Relaxed structures from a DFT study of interstitial O near the interface of SiO2 on the polar faces of 4H-SiC (model 3)

They can include metastable forms and reference structures, such as a clean host or a free molecule. Learned potentials proposed many of the starting structures, and made any amorphous part.

A periodic cell (C91H8O63Si119), relaxed in r2SCAN:
281
Lattice="11.0972 0 0 -0.4268 11.089 0 -0.2774 0.1456 26.3739" pbc="T T T"
C 4.128 4.51 0.612
C 3.274 7.496 0.586
C 0.04 0.058 0.74
C 8.036 0.797 0.662
C 5.028 1.532 0.686
C 1.96 2.191 0.74
C 10.129 3.018 0.716
C 7.131 3.77 0.671
C 1.155 5.228 0.734
C 5.514 9.654 0.669
C 9.297 5.973 0.781
C 6.313 6.715 0.752
C 0.333 8.178 0.781
C 8.511 8.99 0.807
C 2.417 10.416 0.835
Si 3.716 2.759 1.224
Si 9.773 1.269 1.265
Si 6.736 2.032 1.298
Si 0.725 3.504 1.322
Si 8.847 4.247 1.309
Si 5.851 4.989 1.304
Si 2.864 5.749 1.26
Si 8.029 7.21 1.331
Si 5.014 7.949 1.292
Si 4.19 10.89 1.271
Si -0.106 6.461 1.356
Si 2.027 8.664 1.367
Si 10.229 9.451 1.395
Si 7.177 10.192 1.358
Si 1.625 0.551 1.611
C 9.725 1.277 3.19
C 6.721 2.022 3.188
C 3.717 2.762 3.154
C 0.742 3.499 3.217
C 8.85 4.237 3.204
C 5.855 4.981 3.19
C 2.878 5.732 3.171
C -0.103 6.459 3.24
C 8.012 7.217 3.218
C 5.005 7.942 3.188
C 7.162 10.165 3.23
C 4.164 10.889 3.187
C 2.033 8.666 3.253
C 10.171 9.426 3.272
C 1.609 0.544 3.4
Si 6.295 0.298 3.837
Si 8.433 2.509 3.825
Si 5.431 3.255 3.81
Si 2.452 4.001 3.817
Si 10.559 4.735 3.848
Si 7.572 5.474 3.827
Si 4.578 6.216 3.823
Si 6.718 8.432 3.837
Si 3.737 9.169 3.85
Si 3.339 1.048 3.874
Si 0.305 1.793 3.895
Si 1.603 6.944 3.862
Si 9.72 7.695 3.867
Si 0.761 9.886 3.934
Si 8.874 10.653 3.862
C 6.29 0.29 5.73
C 8.426 2.507 5.725
C 5.432 3.25 5.711
C 2.452 3.994 5.723
C 10.562 4.733 5.743
C 7.568 5.469 5.723
C 4.577 6.211 5.72
C 6.712 8.423 5.731
C 3.73 9.169 5.745
C 3.319 1.04 5.761
C 0.31 1.783 5.776
C 1.601 6.945 5.754
C 9.709 7.689 5.758
C 0.75 9.896 5.807
C 8.858 10.643 5.754
Si 6.713 2.016 6.343
Si 8.853 4.236 6.349
Si 5.855 4.977 6.34
Si 1.6 0.548 6.394
Si 9.701 1.28 6.374
Si 3.73 2.767 6.361
Si 0.746 3.507 6.377
Si 2.876 5.714 6.366
Si -0.107 6.457 6.378
Si 7.997 7.192 6.356
Si 5.004 7.931 6.361
Si 2.03 8.664 6.398
Si 10.132 9.409 6.401
Si 7.144 10.145 6.36
Si 4.161 10.889 6.373
C 6.706 2.007 8.227
C 3.718 2.76 8.244
C 8.857 4.236 8.232
C 5.848 4.973 8.226
C 7.996 7.189 8.238
C 4.995 7.924 8.249
C 7.138 10.133 8.246
C 1.59 0.545 8.288
C 9.7 1.272 8.25
C 0.746 3.502 8.267
C 2.867 5.712 8.257
C -0.106 6.462 8.268
C 2.02 8.665 8.286
C 10.127 9.409 8.291
C 4.147 10.882 8.255
Si 7.14 3.741 8.831
Si 10.971 0.049 8.918
Si 7.994 0.772 8.861
Si 4.988 1.525 8.867
Si 2.023 2.272 8.913
Si 10.131 2.992 8.873
Si 4.137 4.477 8.879
Si 1.164 5.226 8.907
Si 9.283 5.967 8.873
Si 6.289 6.699 8.858
Si 3.291 7.427 8.909
Si 0.313 8.182 8.929
Si 8.418 8.902 8.899
Si 5.426 9.647 8.877
Si 2.441 10.392 8.906
C 7.986 0.757 10.738
C 7.141 3.738 10.696
C 6.29 6.698 10.736
C 4.974 1.52 10.753
C 2.021 2.273 10.825
C 10.128 2.978 10.756
C 4.124 4.473 10.771
C 1.154 5.224 10.809
C 9.295 5.968 10.759
C 3.277 7.419 10.817
C 0.311 8.193 10.845
C 8.413 8.886 10.801
C 5.415 9.637 10.763
C 2.432 10.393 10.8
C 10.531 11.141 10.827
Si 6.702 2.006 11.286
Si 8.858 4.232 11.312
Si 5.851 4.968 11.301
Si 1.581 0.543 11.429
Si 9.652 1.28 11.437
Si 0.716 3.499 11.42
Si 7.994 7.142 11.421
Si 4.997 7.904 11.386
Si 7.126 10.123 11.38
Si 4.145 10.877 11.391
Si 3.738 2.764 11.462
Si 2.852 5.688 11.461
Si -0.108 6.463 11.456
Si 2.027 8.681 11.469
Si 10.099 9.415 11.46
C 6.694 1.98 13.098
C 8.883 4.24 13.135
C 5.831 4.968 13.116
C 1.577 0.554 13.319
C 0.686 3.5 13.309
C 7.992 7.091 13.345
C 4.996 7.869 13.262
C 7.104 10.096 13.255
C 4.157 10.871 13.281
C 9.604 1.29 13.386
C 3.761 2.764 13.44
C 2.847 5.668 13.411
C -0.085 6.475 13.379
C 2.052 8.706 13.407
C 10.073 9.428 13.372
Si 6.293 0.317 13.777
Si 6.711 8.335 13.838
Si 3.321 1.005 13.914
Si 0.237 1.772 13.887
Si 8.26 2.642 13.87
Si 5.621 3.285 13.889
Si 10.488 4.751 13.894
Si 7.508 5.252 13.876
Si 4.61 6.123 13.857
Si 0.702 9.925 13.933
Si 2.374 3.921 14.027
Si 1.635 6.982 14.024
Si 9.677 7.67 13.985
Si 3.823 9.149 13.97
Si 8.744 10.64 13.986
C 7.136 3.718 15.11
O 6.409 0.525 15.397
O 3.379 0.879 15.541
O 0.213 1.829 15.514
O 10.172 4.84 15.526
O 4.834 5.903 15.467
H 9.659 7.677 15.465
O 6.678 8.217 15.463
O 1.835 7.189 15.648
O 4.208 9.126 15.601
O 0.311 9.996 15.563
O 8.419 10.643 15.62
O 2.064 3.711 15.67
H 7.14 3.713 16.195
Si 5.527 8.704 16.495
O 1.377 10.043 16.545
Si 7.079 11.062 16.453
Si 1.072 2.718 16.553
Si 2.629 0.356 16.856
Si 10.51 4.937 17.105
Si 4.697 5.991 17.067
Si 1.901 6.77 17.21
O 6.281 9.905 17.284
O 7.877 1.153 17.472
O 1.861 1.65 17.468
O 0.026 3.494 17.513
O 3.162 5.809 17.48
O 0.567 5.967 17.461
O 5.19 7.483 17.502
O 5.501 4.802 17.789
O 3.154 10.897 18.02
O 9.35 5.54 18.071
O 1.953 7.858 18.406
Si 7.615 1.628 18.972
O 7.08 3.153 19.009
Si 5.783 4.096 19.215
O -0.476 7.717 19.413
Si 9.723 6.348 19.464
Si 2.741 10.627 19.564
O 4.543 3.188 19.732
Si 1.031 8.293 19.676
O 1.281 9.909 19.735
O 6.547 0.674 19.752
O 9.033 1.545 19.755
O 8.292 6.771 20.068
O 3.903 9.62 20.06
O 3.125 0.966 20.324
O 6.096 5.263 20.283
O 10.525 5.264 20.385
O 5.977 7.913 20.542
Si 6.865 6.588 20.789
Si 3.952 2.229 20.911
Si 4.879 8.937 21.142
O 1.483 7.752 21.151
Si 6.358 0.613 21.376
Si 9.132 1.686 21.356
O 9.475 3.205 21.724
O 5.154 1.599 21.797
Si 10.408 4.512 21.81
O 3.036 3.106 21.889
O 5.665 10.176 21.853
O 10.205 0.677 22.007
O 7.707 1.239 22.006
O 2.777 5.734 22.105
O 3.94 8.085 22.132
Si 2.527 7.321 22.31
O 7.145 6.37 22.372
O 0.726 4.117 22.453
Si 2.312 4.298 22.68
O 9.673 5.527 22.809
O 8.738 9.663 23.245
Si 8.286 5.996 23.441
Si 9.521 11.072 23.44
O 2.036 7.637 23.861
O -0.113 11 24.118
O 2.678 4.263 24.27
O 8.699 7.297 24.29
Si 8.071 8.753 24.409
O 9.059 0.855 24.465
O 7.769 4.934 24.516
O 6.464 8.62 24.518
O 5.274 4.144 24.608
O 7.152 2.445 24.655
O 3.971 9.142 24.692
O 5.989 11.111 24.66
O 4.104 6.438 24.769
Si 3.929 4.859 25.131
Si 3.182 7.759 25.055
Si 7.615 1.008 25.183
Si 6.756 3.888 25.194
Si 5.405 9.687 25.189
Si 0.829 0.39 25.56
O 1.368 1.966 25.693
O 8.55 9.448 25.782
O 1.752 10.546 25.785
H 4.758 1.659 25.961
H 9.884 3.185 25.991
H 0.827 5.367 26.009
H 6.053 6.857 26.031
H 9.056 6.133 26.067
H 0.056 8.336 26.057

A periodic cell (C91H8O63Si119, charge +1, net moment 1 μB), relaxed in r2SCAN:
281
Lattice="11.0972 0 0 -0.4268 11.089 0 -0.2774 0.1456 26.3739" pbc="T T T"
C 4.126 4.511 0.602
C 3.273 7.5 0.576
C 0.036 0.056 0.738
C 8.034 0.796 0.661
C 5.029 1.534 0.683
C 1.963 2.18 0.728
C 10.13 3.014 0.716
C 7.133 3.77 0.667
C 1.156 5.223 0.73
C 6.311 6.716 0.748
C 5.513 9.655 0.666
C 9.296 5.971 0.778
C 0.331 8.177 0.776
C 8.509 8.988 0.802
C 2.418 10.425 0.823
Si 3.72 2.765 1.222
Si 9.765 1.268 1.268
Si 6.738 2.035 1.296
Si 0.718 3.506 1.328
Si 8.844 4.247 1.309
Si 5.85 4.99 1.297
Si 2.865 5.751 1.256
Si 8.026 7.209 1.329
Si 5.012 7.951 1.288
Si 4.195 10.893 1.272
Si -0.11 6.459 1.355
Si 2.022 8.661 1.365
Si 10.222 9.447 1.396
Si 7.174 10.192 1.357
Si 1.61 0.547 1.617
C 9.727 1.275 3.192
C 6.723 2.021 3.187
C 3.717 2.762 3.15
C 0.745 3.496 3.216
C 8.852 4.235 3.204
C 5.856 4.981 3.186
C 2.879 5.734 3.167
C -0.101 6.459 3.239
C 8.014 7.216 3.216
C 5.006 7.943 3.185
C 2.034 8.67 3.248
C 7.164 10.163 3.23
C 4.166 10.89 3.187
C 10.173 9.425 3.272
C 1.609 0.543 3.402
Si 6.297 0.298 3.838
Si 8.433 2.508 3.829
Si 5.433 3.255 3.808
Si 2.455 4.003 3.818
Si 7.572 5.475 3.827
Si 4.579 6.217 3.82
Si 6.718 8.432 3.837
Si 3.739 9.17 3.849
Si 3.34 1.049 3.875
Si 0.303 1.793 3.902
Si 10.558 4.737 3.852
Si 1.604 6.945 3.862
Si 9.719 7.696 3.871
Si 0.759 9.885 3.94
Si 8.873 10.651 3.867
C 6.294 0.287 5.731
C 8.431 2.504 5.728
C 5.435 3.248 5.708
C 2.455 3.995 5.722
C 10.567 4.734 5.745
C 7.573 5.469 5.722
C 4.579 6.21 5.716
C 6.715 8.421 5.732
C 3.732 9.169 5.744
C 3.321 1.04 5.761
C 0.313 1.782 5.78
C 1.603 6.948 5.753
C 9.714 7.69 5.762
C 0.752 9.897 5.812
C 8.862 10.641 5.76
Si 6.717 2.013 6.344
Si 5.86 4.975 6.337
Si 1.604 0.547 6.403
Si 9.707 1.276 6.384
Si 3.734 2.766 6.362
Si 0.751 3.508 6.383
Si 8.858 4.235 6.352
Si 2.88 5.715 6.366
Si -0.101 6.459 6.385
Si 8.001 7.193 6.361
Si 5.006 7.929 6.359
Si 2.034 8.664 6.404
Si 10.137 9.409 6.414
Si 7.148 10.141 6.366
Si 4.164 10.887 6.375
C 6.712 2.006 8.226
C 3.721 2.761 8.243
C 8.863 4.235 8.233
C 5.852 4.972 8.219
C 8.002 7.19 8.243
C 4.996 7.923 8.244
C 1.594 0.545 8.296
C 9.709 1.266 8.262
C 0.75 3.502 8.272
C 2.868 5.716 8.254
C -0.101 6.465 8.275
C 2.024 8.668 8.292
C 10.134 9.41 8.309
C 7.144 10.129 8.253
C 4.15 10.883 8.255
Si 7.146 3.739 8.831
Si 8 0.768 8.867
Si 4.994 1.524 8.867
Si 2.029 2.269 8.924
Si 10.137 2.989 8.881
Si 4.14 4.48 8.872
Si 1.168 5.226 8.914
Si 9.29 5.965 8.879
Si 6.292 6.698 8.851
Si 3.294 7.428 8.914
Si 0.323 8.183 8.95
Si 8.427 8.901 8.92
Si 5.428 9.645 8.877
Si 2.447 10.393 8.918
Si 10.559 11.135 8.946
C 7.993 0.752 10.742
C 4.98 1.525 10.75
C 7.147 3.738 10.693
C 6.29 6.695 10.72
C 2.028 2.272 10.832
C 10.132 2.971 10.761
C 4.124 4.485 10.755
C 1.154 5.224 10.814
C 9.301 5.965 10.763
C 3.278 7.424 10.819
C 8.424 8.884 10.833
C 5.414 9.636 10.758
C 2.442 10.398 10.811
C 0.328 8.194 10.872
C 10.555 11.138 10.869
Si 6.707 2.008 11.287
Si 8.863 4.228 11.318
Si 5.85 4.97 11.291
Si 3.746 2.784 11.449
Si 0.719 3.496 11.428
Si 7.984 7.128 11.418
Si 5.002 7.901 11.377
Si 7.116 10.123 11.386
Si 4.151 10.886 11.396
Si 1.611 0.545 11.48
Si 9.656 1.274 11.454
Si 2.851 5.696 11.465
Si -0.108 6.464 11.474
Si 2.043 8.695 11.498
Si 10.121 9.411 11.513
C 6.701 1.981 13.097
C 8.889 4.23 13.141
C 5.823 4.961 13.1
C 5.019 7.851 13.247
C 7.036 10.093 13.249
C 0.686 3.488 13.309
C 7.937 7.026 13.322
C 4.16 10.887 13.285
C 1.667 0.606 13.378
C 9.608 1.264 13.391
C 3.79 2.824 13.396
C 2.836 5.68 13.413
C -0.094 6.48 13.396
C 2.136 8.713 13.418
C 9.838 9.336 13.431
Si 6.277 0.329 13.786
Si 6.708 8.314 13.836
Si 3.418 1.108 13.933
Si 0.245 1.755 13.909
Si 8.262 2.637 13.883
Si 5.625 3.295 13.879
Si 10.496 4.737 13.91
Si 7.487 5.226 13.866
Si 4.607 6.117 13.852
Si 2.373 3.93 14.024
Si 1.633 7.008 14.037
Si 9.568 7.568 13.999
Si 3.891 9.138 13.958
Si 8.632 10.642 13.991
Si 1.19 10.074 14.283
O -0.323 9.602 14.518
C 7.124 3.717 15.108
O 6.411 0.537 15.399
O 0.174 1.824 15.528
O 10.193 4.795 15.54
O 4.843 5.906 15.458
H 9.536 7.57 15.475
O 6.713 8.209 15.461
O 3.659 1.147 15.559
O 4.262 9.124 15.585
O 8.393 10.655 15.627
O 2.064 3.689 15.657
O 1.824 7.211 15.657
O 1.611 10.316 15.846
H 7.12 3.725 16.193
Si 5.565 8.699 16.498
Si 7.067 11.083 16.47
Si 1.09 2.679 16.551
Si 2.793 0.387 16.696
Si 10.537 4.894 17.122
Si 4.713 5.994 17.062
Si 1.904 6.764 17.21
O 6.291 9.909 17.292
O 1.905 1.568 17.384
O 7.867 1.182 17.474
O 0.074 3.459 17.537
O 3.177 5.822 17.476
O 0.588 5.935 17.462
O 5.217 7.48 17.5
O 5.519 4.805 17.775
O 3.135 10.802 17.925
O 9.369 5.501 18.073
O 1.93 7.884 18.37
Si 7.612 1.648 18.978
O 7.087 3.175 19.029
Si 5.782 4.111 19.212
O -0.483 7.703 19.396
Si 9.72 6.33 19.459
Si 2.731 10.617 19.486
O 6.539 0.687 19.741
O 4.535 3.202 19.704
Si 1.016 8.298 19.657
O 1.264 9.915 19.692
O 9.027 1.555 19.762
O 8.284 6.755 20.048
O 3.888 9.619 20.023
O 3.136 0.973 20.219
O 6.069 5.282 20.282
O 10.524 5.257 20.39
O 5.98 7.93 20.529
Si 6.858 6.598 20.779
Si 3.934 2.227 20.861
O 1.477 7.76 21.129
Si 4.863 8.945 21.113
Si 6.336 0.621 21.363
Si 9.114 1.694 21.363
O 9.453 3.211 21.743
O 5.123 1.601 21.77
O 3.002 3.095 21.84
Si 10.4 4.51 21.816
O 5.637 10.185 21.837
O 10.193 0.686 22.009
O 7.687 1.239 22.006
O 2.762 5.731 22.089
O 3.931 8.086 22.108
Si 2.52 7.321 22.286
O 7.147 6.385 22.363
O 0.714 4.11 22.464
Si 2.305 4.287 22.654
O 9.675 5.538 22.811
O 8.735 9.662 23.244
Si 8.284 6.003 23.432
Si 9.515 11.072 23.433
O 2.036 7.636 23.844
O -0.116 10.997 24.116
O 2.688 4.247 24.245
O 8.695 7.296 24.298
Si 8.068 8.752 24.406
O 9.063 0.85 24.474
O 7.768 4.941 24.511
O 6.462 8.622 24.521
O 5.277 4.139 24.605
O 7.161 2.447 24.655
O 3.966 9.146 24.689
O 5.985 11.116 24.66
O 4.103 6.435 24.763
Si 3.181 7.757 25.035
Si 3.928 4.853 25.111
Si 7.615 1.008 25.177
Si 6.761 3.891 25.185
Si 5.401 9.69 25.18
Si 0.813 0.389 25.556
O 1.379 1.963 25.702
O 8.549 9.447 25.782
O 1.762 10.576 25.789
H 4.76 1.66 25.957
H 9.885 3.182 25.991
H 0.826 5.36 26.005
H 6.054 6.859 26.027
H 9.053 6.132 26.063
H 0.049 8.333 26.051

A periodic cell (C91H8O63Si119, charge -1, net moment 1 μB), relaxed in r2SCAN:
281
Lattice="11.0972 0 0 -0.4268 11.089 0 -0.2774 0.1456 26.3739" pbc="T T T"
C 4.114 4.506 0.61
C 3.265 7.492 0.576
C 0.031 0.056 0.738
C 8.026 0.796 0.662
C 5.019 1.529 0.689
C 1.951 2.188 0.742
C 10.121 3.016 0.717
C 7.12 3.768 0.671
C 1.145 5.224 0.734
C 6.304 6.713 0.75
C 5.504 9.652 0.666
C 9.288 5.969 0.778
C 0.324 8.175 0.78
C 8.503 8.988 0.807
C 2.408 10.413 0.832
Si 3.707 2.756 1.23
Si 9.765 1.267 1.269
Si 6.727 2.03 1.304
Si 0.717 3.501 1.327
Si 8.838 4.244 1.311
Si 5.84 4.987 1.305
Si 2.854 5.746 1.262
Si 8.021 7.207 1.333
Si 5.005 7.946 1.29
Si 4.181 10.888 1.274
Si -0.115 6.458 1.358
Si 2.019 8.661 1.365
Si 10.221 9.448 1.398
Si 7.168 10.189 1.36
Si 1.617 0.547 1.612
C 9.72 1.274 3.19
C 6.716 2.019 3.189
C 3.711 2.759 3.156
C 0.736 3.496 3.218
C 8.843 4.234 3.202
C 5.848 4.979 3.188
C 2.872 5.73 3.17
C -0.109 6.457 3.239
C 8.006 7.215 3.216
C 4.998 7.94 3.185
C 2.028 8.664 3.249
C 7.155 10.162 3.229
C 4.158 10.886 3.187
C 10.166 9.424 3.272
C 1.603 0.541 3.4
Si 6.289 0.295 3.842
Si 8.428 2.506 3.832
Si 5.426 3.252 3.816
Si 2.446 3.999 3.824
Si 7.567 5.471 3.831
Si 4.572 6.214 3.826
Si 6.712 8.43 3.84
Si 3.332 1.045 3.88
Si 0.3 1.79 3.902
Si 10.553 4.732 3.854
Si 1.598 6.942 3.866
Si 9.715 7.694 3.872
Si 3.731 9.166 3.854
Si 0.756 9.884 3.939
Si 8.869 10.65 3.867
C 6.286 0.288 5.731
C 8.424 2.503 5.728
C 5.43 3.247 5.712
C 2.449 3.992 5.724
C 10.559 4.73 5.744
C 7.567 5.465 5.721
C 4.575 6.209 5.718
C 6.709 8.42 5.73
C 3.727 9.166 5.745
C 3.315 1.038 5.762
C 0.307 1.779 5.778
C 1.597 6.945 5.753
C 9.707 7.688 5.758
C 0.747 9.894 5.807
C 8.855 10.641 5.755
Si 5.855 4.975 6.346
Si 1.597 0.544 6.407
Si 9.7 1.275 6.386
Si 6.712 2.013 6.352
Si 3.728 2.764 6.369
Si 0.743 3.504 6.386
Si 8.852 4.232 6.358
Si 2.874 5.714 6.371
Si -0.11 6.456 6.384
Si 7.995 7.189 6.361
Si 5.001 7.928 6.366
Si 2.028 8.663 6.408
Si 10.13 9.408 6.411
Si 7.141 10.143 6.366
Si 4.156 10.886 6.382
C 6.709 2.004 8.231
C 3.72 2.759 8.246
C 8.859 4.23 8.236
C 5.852 4.971 8.225
C 7.997 7.184 8.235
C 4.994 7.921 8.248
C 7.136 10.131 8.245
C 1.589 0.542 8.293
C 9.703 1.266 8.258
C 0.746 3.498 8.27
C 2.869 5.715 8.254
C -0.107 6.46 8.264
C 2.02 8.667 8.288
C 10.127 9.409 8.294
C 4.142 10.881 8.259
Si 7.144 3.737 8.842
Si 7.999 0.766 8.874
Si 4.991 1.522 8.877
Si 2.025 2.267 8.926
Si 10.132 2.983 8.892
Si 4.139 4.479 8.881
Si 1.165 5.226 8.907
Si 9.284 5.962 8.881
Si 6.291 6.699 8.864
Si 3.288 7.431 8.923
Si 0.314 8.18 8.94
Si 8.417 8.898 8.904
Si 5.423 9.644 8.88
Si 2.436 10.392 8.928
Si 10.549 11.135 8.945
C 7.994 0.746 10.748
C 7.15 3.733 10.704
C 6.293 6.698 10.736
C 4.983 1.517 10.757
C 2.03 2.272 10.826
C 10.134 2.961 10.772
C 4.133 4.482 10.761
C 1.16 5.228 10.794
C 9.297 5.959 10.762
C 3.272 7.429 10.824
C 0.312 8.187 10.837
C 8.413 8.878 10.789
C 5.407 9.633 10.758
C 2.428 10.396 10.819
C 10.545 11.134 10.85
Si 6.712 1.997 11.298
Si 8.872 4.222 11.329
Si 5.859 4.969 11.305
Si 0.731 3.506 11.414
Si 7.998 7.139 11.43
Si 4.996 7.903 11.397
Si 7.131 10.108 11.375
Si 4.141 10.874 11.407
Si 1.591 0.547 11.491
Si 9.66 1.249 11.484
Si 3.749 2.775 11.456
Si 2.856 5.696 11.459
Si -0.102 6.463 11.457
Si 2.006 8.691 11.516
Si 10.103 9.402 11.484
C 6.718 1.977 13.108
C 5.85 4.972 13.118
C 8.905 4.226 13.153
C 6.952 10.027 13.214
C 0.721 3.541 13.281
C 4.997 7.862 13.268
C 10.075 9.362 13.323
C 4.155 10.872 13.289
C 1.624 0.623 13.378
C 9.635 1.273 13.421
C 3.8 2.805 13.397
C 2.855 5.679 13.399
C -0.076 6.466 13.369
C 8.003 7.068 13.353
C 2.033 8.721 13.428
Si 6.29 0.324 13.793
Si 4.611 6.121 13.849
Si 3.379 1.073 13.931
Si 0.261 1.841 13.888
Si 8.291 2.62 13.89
Si 5.642 3.291 13.882
Si 10.517 4.755 13.902
Si 7.527 5.243 13.878
Si 6.721 8.299 13.865
Si 2.405 3.935 14.012
Si 1.636 7.002 14.003
Si 9.696 7.675 13.961
Si 3.796 9.143 13.984
Si 0.775 10.078 14.298
Si 9.301 10.697 14.381
C 7.149 3.716 15.115
O -0.452 10.676 15.316
O 6.317 0.554 15.411
H 9.693 7.679 15.448
O 0.037 2.144 15.47
O 10.233 4.854 15.548
O 4.802 5.887 15.467
O 6.698 8.161 15.493
O 3.609 1.142 15.557
O 1.816 7.152 15.641
O 4.241 9.073 15.599
O 8.212 10.561 15.61
O 2.13 3.696 15.66
O 1.78 10.131 15.702
H 7.14 3.717 16.2
Si 1.096 2.716 16.523
Si 5.532 8.658 16.501
Si 6.956 11.066 16.465
Si 2.719 0.277 16.602
Si 10.565 4.926 17.126
Si 4.676 5.973 17.063
Si 1.892 6.788 17.204
O 1.762 1.445 17.256
O 6.203 9.895 17.308
O 7.799 1.162 17.468
O 3.145 5.826 17.513
O 0.546 6.028 17.516
O 5.202 7.444 17.522
O 0.176 3.537 17.584
O 5.478 4.774 17.775
O 3.06 10.793 17.901
O 9.364 5.481 18.084
O 1.928 7.923 18.365
Si 7.572 1.632 18.968
O 7.064 3.165 19.049
Si 5.761 4.108 19.213
Si 9.715 6.336 19.449
O 10.597 7.719 19.411
Si 2.694 10.628 19.458
O 6.495 0.685 19.745
O 8.991 1.522 19.748
O 4.517 3.212 19.736
Si 1.005 8.306 19.652
O 1.236 9.922 19.723
O 8.274 6.765 20.035
O 3.863 9.647 20.019
O 3.106 0.986 20.2
O 6.059 5.291 20.27
O 10.512 5.279 20.408
O 5.965 7.943 20.504
Si 6.845 6.613 20.757
Si 3.904 2.222 20.869
O 1.47 7.748 21.122
Si 4.842 8.952 21.091
Si 9.088 1.68 21.346
Si 6.306 0.618 21.366
O 9.445 3.198 21.705
O 5.084 1.583 21.783
Si 10.376 4.505 21.813
O 5.621 10.178 21.836
O 2.969 3.081 21.855
O 10.167 0.678 22.002
O 7.658 1.245 21.999
O 2.748 5.719 22.088
O 3.923 8.074 22.084
O 7.128 6.407 22.345
Si 2.512 7.313 22.279
O 0.689 4.114 22.472
Si 2.281 4.284 22.665
O 9.628 5.499 22.823
O 8.734 9.662 23.245
Si 8.245 6.008 23.429
Si 9.508 11.076 23.437
O 2.037 7.631 23.837
O -0.123 11.015 24.111
O 2.662 4.25 24.253
O 8.686 7.298 24.28
Si 8.065 8.755 24.409
O 9.044 0.85 24.466
O 7.697 4.968 24.509
O 6.458 8.629 24.517
O 5.241 4.102 24.613
O 7.164 2.454 24.653
O 3.968 9.131 24.68
O 5.972 11.12 24.661
O 4.093 6.421 24.759
Si 3.176 7.748 25.041
Si 3.907 4.842 25.126
Si 7.603 1.011 25.185
Si 6.732 3.886 25.196
Si 5.394 9.689 25.187
Si 0.82 0.392 25.56
O 1.361 1.967 25.694
O 8.547 9.444 25.782
O 1.743 10.547 25.779
H 4.748 1.658 25.964
H 9.878 3.181 25.992
H 0.817 5.363 26.009
H 6.047 6.852 26.029
H 9.047 6.129 26.063
H 0.045 8.332 26.056
